Calculated properties

Al3La3O18ReSr3Ti2 (P-1, #2) / DFT-HSE06 / enthalpy of formation -3.16 eV atom⁻¹
Ba3InSb4Y (Pnma, #62) / DFT-HSE06 / enthalpy of formation -1.08 eV atom⁻¹
Cs2HgRb2S2 (R-3m, #166) / r²SCAN+rVV10 / enthalpy of formation -1.03 eV atom⁻¹
Ti5Hg (Pmmn) / DFT-r2SCAN / enthalpy of formation -0.01 eV atom⁻¹
β-O2Pt (Pnnm, #58) / r²SCAN+U / enthalpy of formation -0.72 eV atom⁻¹ [lab value: O2Pt (phase not stated): formation enthalpy -134 kJ/mol, or -0.464 eV/atom (298 K)]
As3ScW (P1, #1) / r²SCAN+rVV10 / enthalpy of formation -0.57 eV atom⁻¹
MoN14NbTi10W2 (P1, #1) / DFT-r2SCAN / enthalpy of formation -1.50 eV atom⁻¹
Bi2O7Tc2 (I-42d, #122) / DFT-r2SCAN / enthalpy of formation -1.52 eV atom⁻¹
P5Ti2V3 (Cmcm, #63) / r²SCAN+rVV10 / enthalpy of formation -1.06 eV atom⁻¹
BiCu3O4 (Pmmn) / r²SCAN+rVV10 / enthalpy of formation -0.84 eV atom⁻¹
BNNp (Cmcm, #63), ISPIN = 1 / DFT-r2SCAN / enthalpy of formation -0.83 eV atom⁻¹
Mg2Ti3 (P4/nmm, #129) / DFT-r2SCAN / enthalpy of formation 0.03 eV atom⁻¹
Ag6LaTi (P6_3/mmc, #194) / DFT-r2SCAN / enthalpy of formation 0.06 eV atom⁻¹
Co2NbN2 (C2/m) / r²SCAN+rVV10 / enthalpy of formation -0.28 eV atom⁻¹
CaRuSb2Te6 (Pmc2_1, #26) / r²SCAN+rVV10 / enthalpy of formation -0.48 eV atom⁻¹
Ba3B2 (P4/mmm) / DFT-r2SCAN / enthalpy of formation -0.23 eV atom⁻¹